Computed values

| Crystal | Symmetry | System | Functional | Remark | Isotropic hyperfine parameter a for ²⁷Al [MHz] | Axial part b of the aluminum-27 hyperfine interaction (A∥ = A$_{iso}$ + 2b) [MHz] |
|---|---|---|---|---|---|---|
| wurtzite aluminum nitride | - | Pt-on-Al substitution, charge +1, spin 1, about C3v symmetry, nucleus: Al with 4 N at 1.87 to 1.89 Å, 3.18 Å from the atom with the most spin, mean of 6 alike | HSE | the isotropic part lacks core polarization | 2.70 | 0.86 |
| α-alumina | - | defect pair of a C-on-O substitution and a Hf-on-Al substitution, charge 0, spin 1/2, about C1 symmetry, nucleus: Al with 5 O at 1.83 to 2.09 Å and 1 C at 1.94 Å, 1.94 Å from the atom with the most spin | HSE | the isotropic part lacks core polarization | -25.4 | 2.65 |
| zircon-type hafnium silicate | - | defect pair of an Al-on-Si substitution and a B-on-Si substitution, charge -1, spin 1/2, about Cs symmetry, nucleus: Al with 4 O at 1.72 to 1.73 Å, part of the defect, 3.2 Å from the atom with the most spin | HSE | the isotropic part lacks core polarization | -1.32 | 0.48 |
| HfO2 | Pca21 | Al on Hf's site next to interstitial H, charge +1, spin 1/2, about C1 symmetry, nucleus: Al with 5 O at 1.85 to 1.97 Å and 1 H at 2.12 Å, part of the defect, 2.47 Å from the atom with the most spin | DD-PBE0 on HSE06 geometries | a lower, rearranged state exists; the electron may be partly the host's own; the isotropic part lacks core polarization | -8.11 | 0.78 |